Computed values

Task: estimate the r²SCAN+rVV10 result for Hf3In12Sc15CsSe36 (No. 10) (non-spin-polarized).
Answer: density ρ 4.98 g/cm³ and atomisation energy per atom 4.62 eV atom⁻¹

Q: What does r2SCAN meta-GGA give for TaTiInO6 (No. 149)?
A: The density ρ is 6.97 g/cm³, the decomposition energy ΔE_d (compound minus competing phases) is 42 meV/atom and the atomisation energy per atom is 6.39 eV atom⁻¹.